O9Pb3SnTi2 in Cm, +1.5% (001) biaxial strain by DFT-PBE => longest O–neighbour distance in the first coordination sphere 2.089 angstrom, relative change in the (001) interplanar spacing -0.814 %
CSi7 in P3m1, ε_[11-20] = +0.8%, uniaxial by GFN1-xTB (tight binding) => total density of states (TDOS) at EF 0.027 states/eV per atom, energy relative to the unstrained structure 0.034 meV/atom, σ (uniaxial, tension positive) 0.389 GPa
C3NTi4 in Pm-3m, +1.6% (001) biaxial strain by DFT-PBEsol => mean atomic volume 10.0 Å3/atom
ordered Sn0.75Si0.25O2 in Immm by HSE06@PBE => calculated bandgap energy 3.27 eV
InSbTe3 in R3m by DFT (LDA) => mean atomic volume 30.4 Å3/atom
InLiO in P4/mmm, -0.8% (110) biaxial strain by DFT (LDA) => unit-cell edge length a 2.932 angstrom, unit-cell parameter c 4.388 angstrom, ρ_calc 6.066 g/cm^3, mean distance to the closest neighbouring atom 2.102 angstrom, distance from lithium to the closest atom in its first coordination shell 2.056 angstrom, longest Li–neighbour distance in the first coordination sphere 2.090 angstrom
BN in Fmm2 by rSCAN => calculated bandgap energy 3.86 eV; vs expt.: BN (hexagonal, P63/mmc): band gap 5.96 eV (indirect)
C5NbTa3Ti in R3m, ε_[0001] = -2%, uniaxial by DFT-PBEsol => near-Fermi-level density of states (DOS, window half-width ≈ 0.2 eV) 0.286 states/eV per atom, energy relative to the unstrained structure 6.369 meV/atom, σ (uniaxial, tension positive) -9.355 GPa
wurtzite CdSe in P6_3mc by GW (G0W0@PBE) => calculated smallest valence-to-conduction band gap at the same k-point 1.316 eV; vs expt.: band gap 1.75 eV (wurtzite, 298 K)
BiO6Pb2Ta in Amm2, shear strain of +2.25% between the [001] and [100] directions by SevenNet-0+D3(BJ) (machine-learned potential) => energy relative to the unstrained structure 0.062 meV/atom, σ_shear 0.071 GPa
ordered CuIn0.25Ga0.75O2 in C2/m, +0.8% (001) biaxial strain by DFT (LDA) => energy relative to the unstrained structure 1.164 meV/atom, avg. in-plane stress (+ = tension) 2.113 GPa
Sc3InN4 in I4/mmm by DFT-PBEsol => lowest zone-center optical phonon frequency (negative if imaginary) 169.6 cm-1
AgAlCu2 in P3m1, fixed AgCu2Sn cell by PW91 (remark: doubtful) => near-Fermi-level density of states (DOS, window half-width ≈ 0.4 eV) 0.278 states/eV per atom
chalcopyrite AgAlSe2, +1.5% (110) biaxial strain by HSE06@PBE => calculated bandgap energy 2.06 eV; vs expt.: unstrained AgAlSe2 (chalcopyrite, I-42d): band gap 2.55 eV
Ge2N2O in Cmc2_1 by DFT-PBE => hole effective mass (harmonic mean over directions) 1.549 m_0
Cl2YZr, ultrathin sheet, +2.4% equibiaxial in-plane strain by DFT-PBE => lowest zone-center optical phonon frequency (negative if imaginary) 74.77 cm-1
HfLi2PbSe4 in Pmm2 by DFT-PBE => hole effective mass (harmonic mean over directions) 0.471 m_0
Mg3SbBi in P3m1, -0.8% biaxial strain in the (0001) plane by DFT-PBE (remark: doubtful: the gap is so narrow that the bands may be crossed or inverted) => calculated smallest valence-to-conduction band gap at the same k-point 0.623 eV
CuSe in Fm-3m by DFT-PBEsol => elastic stiffness constant C44 22.13 GPa, ν_VRH 0.347, longitudinal wave velocity of the polycrystalline aggregate 4.579 km/s, transverse elastic wave velocity in the polycrystal 2.218 km/s, Debye temperature from elastic constants 293.8 K
Mn3O4Zn in R-3m by MACE-MPA-0 (machine-learned potential) => bulk elastic modulus 173 GPa
ordered Hf0.5Zr0.25Ti0.25O2 in P2/m, ε_[001] = +1%, uniaxial by DFT-HSE06 => calculated smallest valence-to-conduction band gap at the same k-point 3.974 eV
SbAlSe2Te, sheet, on the lattice of SbScSe2Te by DFT-PBEsol (remark: doubtful) => VBM depth below vacuum 5.05 eV
IrMo4Nb2Pt in Pm, ε_[010] = +0.8%, uniaxial by PW91 => mean atomic volume 16.3 Å3/atom
FeS, ultrathin sheet, uniaxial ΔL/L0 = +0.75% along the in-plane direction orthogonal to a shortest lattice vector by DFT-PBEsol => mean distance to the closest neighbouring atom 2.154 angstrom, out-of-plane distance between the outermost atoms 2.438 angstrom, distance from sulfur to the closest atom in its first coordination shell 2.154 angstrom, longest S–neighbour distance in the first coordination sphere 2.160 angstrom, resulting in-plane strain in the transverse direction -0.523 %
ordered In0.5Ga0.5S0.5Se0.5, ultrathin sheet, +1.5% equibiaxial in-plane strain by DFT-PBE (remark: without LO-TO splitting) => maximum zone-center phonon frequency (no LO-TO splitting) 290 cm-1
BiCa2Cl in P3m1 by GLLB-SC (remark: doubtful) => hole effective mass (harmonic mean over directions) 0.644 m_0
SnBi2Te4 in I-4m2, on the lattice of GeBi2Te4 by DFT-r2SCAN => calculated bandgap energy 0.00 eV
ordered PbZr0.5Ti0.5O3 in P4mm, ε_[110] = +1%, uniaxial by DFT-PBE (remark: doubtful) => distance from zirconium to the closest atom in its first coordination shell 1.962 angstrom
AuCu4Pd3 in Pmm2, ε_[001] = -1%, uniaxial by DFT-PBEsol (remark: doubtful: the k-mesh, or the interpolation on it, may be too coarse) => near-Fermi-level density of states (DOS, window half-width ≈ 0.2 eV) 0.414 states/eV per atom
TiSi4C5 in R3m, -2.4% biaxial strain in the (11-20) plane by MACE-MPA-0 (machine-learned potential) => mean atomic volume 10.8 Å3/atom
InLuO8Ta2 in P2, +3% (001) biaxial strain by DFT-PBEsol => energy relative to the unstrained structure 16.92 meV/atom, avg. in-plane stress (+ = tension) 7.422 GPa
Hf5N8Si in I-4 by DFT-PBE => E_f -1.38 eV per atom